| Formula | System | Theory | Remark | log10(rate/s⁻¹) per free site from the gas at 1 Torr, 100 °C | log10(rate/s⁻¹) per free site from the gas at 1 Torr, 200 °C | log10(rate/s⁻¹) per free site from the gas at 1 Torr, 300 °C | log10(rate/s⁻¹) per free site from the gas at 1 Torr, 400 °C | log10 of the rate constant in s⁻¹ from the adsorbed state at 100 °C | log10 of the rate constant in s⁻¹ from the adsorbed state at 200 °C |
|---|---|---|---|---|---|---|---|---|---|
| hydroxylated α-cristobalite SiO<sub>2</sub>(101) with 4.9 single silanols per nm² | reaction O-Mn(C5H5)* + H2S → O-Mn(SH)* + CpH (co-reactant's ligand exchange; following O-H* + MnCp2 → O-Mn(C5H5)* + CpH; the grafted Mn is bonded to one O and one OH of the surface), 1.63 nm² cell | transition-state theory on rev-vdW-DF2//r2SCAN+rVV10 | r2SCAN+rVV10 missed its lab check on barriers; the reference surface isn't in its lowest form; the reference surface relaxed to a lower form | 3.7 | 3.3 | 3.1 | 3.0 | 8.7 | 9.4 |